First-principles data

When Ti(C6H6)/C49-TiSi2(021) (Si-terminated, a < c < b) is calculated with optB88-vdW//rev-vdW-DF2 (remark: the same calculation in rev-vdW-DF2 missed its lab check), the formation energy (against Ti(s), CH4(g) and H2(g)) is 3.70 eV.

We ran scalar-relativistic r2SCAN on a two-atom system of uncharged P and Pb in free space (lowest-lying state found, taken as positive with the positive pole at Pb) and found that its dipole moment (0.3 Å apart) is 1.00 D, its dipole moment (0.35 Å apart) is 2.01 D, its dipole moment (0.4 Å apart) is 2.64 D, its dipole moment (0.45 Å apart) is 1.11 D, its dipole moment (0.5 Å apart) is -1.05 D and its dipole moment (0.6 Å apart) is 0.60 D.

We ran LAK on r2SCAN geometries on Ge-doped β-Ga2O3 (C2/m, 8.33% of Ga sites substituted, 3.2×10²¹ cm⁻³) (neutral impurity under periodic boundary conditions, site surrounded by 4 O, site-symmetry group m (Cs), cell held at the undoped r2SCAN lattice, without spin-orbit coupling) (remark: not checked against measurements; another form is close in energy, and other methods may prefer it) and found that its Fermi level above the conduction band edge (undoped host with as many electrons in jellium) is 1.889 eV.

We ran RPBE//r2SCAN+rVV10 on the removal of one surface atom as SiF4(g) on (101) face of low cristobalite (SiO2), initially with 4.9 surface F atoms/nm², following HF uptake of 2.5 molecules/nm² (1.63 nm² supercell) (remark: not checked against measurements; a rebuilt layer, which a real surface needn't reach; an upper bound) and found that its removal energy (at the easiest site found, with any ligands taken from the surface) is 4.19 eV.

When gaseous Mo(CO)4(SMe2) (name: tetracarbonyl(dimethyl sulfide)molybdenum) is calculated with ωB97X-D3(BJ), the zero-point energy is 3.049 eV.

We ran LC-ωPBE-D3(BJ)/SMD//B3LYP-D4 on Si–Sn bond oxidation in SiF3-SnH3 (SiGeSn model cluster) by aqueous HO2⁻ (extra explicit H2O: 3, etchant: 1 mol/L, reaction type: multistep oxidation) (remark: this method missed its lab check; no saddle was found, so a constrained structure stands in for it; in ωB97M-V/SMD it lies below a neighboring minimum, so is no barrier from that side) and found that its Gibbs energy of the third transition state relative to the separated reactants (Si-O forms, 25 °C) is -31.5 kJ/mol.

We ran r2SCAN-D4//ωB97X-D3(BJ) on the pyridine-loss channel leading to BF3⁻ in gas-phase DEA to BF3·py (py: pyridine) (remark: not checked against measurements) and found that its thermochemical threshold energy at 0 K is 1.43 eV.

We ran PBE0-D3(BJ)//ωB97X-D3(BJ) on gaseous GaCl2(NC4H8) (name: dichloro(pyrrolidino)gallium) and found that its vertical ionization energy is 8.52 eV.

When V_O with added H near the a-SiO2/a-InGaZnO4 interface (model 2) (0.4 Å into the a-SiO2 from interface 1) is calculated with hybrid DFT (HSE06) (remark: one site in one model; includes a wider rearrangement of the stack; the passivant doesn't stay bonded at the defect; an unsure charge correction; its depth differs with its charge; not checked against measurements), the binding energy (positive if bound) relative to a free H atom (Fermi level at the VBM of amorphous InGaZnO4) is 6.16 eV and the binding energy (positive if bound) relative to a free H atom (Fermi level at mid-gap of amorphous InGaZnO4) is 4.85 eV.

We ran HSEsol on the point defect Cu_Sn in rutile SnO2 (No. 136) (energetically preferred configuration in each charge state) (remark: the supercell may bias an open shell's anisotropy; not checked against measurements) and found that its lowest principal value of the elastic dipole (positive if it expands the crystal) (charge -1, Fermi level at the valence band top) is -9.0 eV, its middle principal value of the elastic dipole (positive if it expands the crystal) (charge -1, Fermi level at the valence band top) is -6.3 eV and its highest principal value of the elastic dipole (positive if it expands the crystal) (charge -1, Fermi level at the valence band top) is -5.5 eV.

We ran transition-state theory on r2SCAN+rVV10 on the reaction Ru(EtCp)(NC4H4) → Ru(EtCp)* + NC4H4* (Ru(EtCp)(NC4H4) = (ethylcyclopentadienyl)(pyrrolyl)ruthenium) at a full inhibitor layer of (dimethylamino)trimethylsilane (bound by SiMe3(NMe2) → SiC5H14N* + ½ H2; 1.9 per nm²), less one molecule per cell, on clean Ru(0001) (cell footprint 1.57 nm², gas pressure set to 10 Pa) (remark: not checked against measurements; from a constrained structure, not a true saddle; with estimated vibrations) and found that its Arrhenius activation energy of the reaction from the adsorbed state (250 °C) is 0.94 eV, its log10 of the prefactor of the reaction from the adsorbed state in s⁻¹ (250 °C) is 13.1, its log10 of the rate constant of the reaction from the adsorbed state in s⁻¹ (250 °C) is 4.0, its log10 of the reverse rate constant in s⁻¹ (250 °C) is 3.0 and its log10 of the forward rate per site in s⁻¹, ignoring the reverse reaction (250 °C) is 3.8.

When Sb on Si's site in Si2N2O (Cmc21) (charge +1) is calculated with DFT (r2SCAN), the Bader charge of O (one atom 3.3 Å from the defect's centre) is -1.64 e and the Bader charge of N (one atom 3.5 Å from the defect's centre) is -2.31 e.